Calculated properties

DFT-PBEsol run on MnTaB4 in R3m, ε_biaxial = +1%, strain plane (0001) finished: N(E) within ~0.4 eV of EF = 0.401 states/eV per atom, DOS spin polarization near EF = 16.12 %, max. atomic spin moment ms = 1.385 Bohr magnetons
DFT-PBE run on bcc Ag finished: N(E) within ~0.4 eV of EF = 0.273 states/eV per atom
DFT-PBE run on Ge5Si2C in P3m1, neutral C vacancy, 32-atom cell finished: N(E) within ~0.4 eV of EF = 0.184 states/eV per atom
DFT-r2SCAN run on pyrite-type AuSb2, silver dopant on a gold site (AgAu), 1/8 substitution finished: N(E) within ~0.4 eV of EF = 0.397 states/eV per atom
DFT-r2SCAN run on V2AlC MAX phase in P63/mmc, neutral Al-on-V antisite, 32-atom cell finished: N(E) within ~0.4 eV of EF = 0.498 states/eV per atom
DFT (LDA) run on NbTi3O8 in Cmmm, neutral O vacancy (site 2 of 3), 24-atom cell finished: N(E) within ~0.4 eV of EF = 0.506 states/eV per atom
DFT-r2SCAN run on ordered W0.75Mo0.25Si2 in P2/m finished: N(E) within ~0.4 eV of EF = 0.096 states/eV per atom
r2SCAN+D3(BJ) run on Pt3S2Se4 in P3m1, neutral platinum vacancy (VPt) (site 3 of 3), 36 atoms/cell finished: N(E) within ~0.4 eV of EF = 0.332 states/eV per atom